Simulation summary

[r²SCAN] tetragonal AuCuCaSi₂ (I4̄m2): bulk elastic modulus = 103 GPa
[r²SCAN] Cu5O(PO4)3 (P21/m): Cu 3d electron count per atom (filled states) = 9.2, mean energy of the filled copper 3d states measured from the Fermi level = -2.40 eV, P 3p electron count per atom (filled states) = 1.0, mean energy of the filled phosphorus 3p states measured from the Fermi level = -6.08 eV, O 2p electron count per atom (filled states) = 5.1, mean energy of the filled oxygen 2p states measured from the Fermi level = -4.00 eV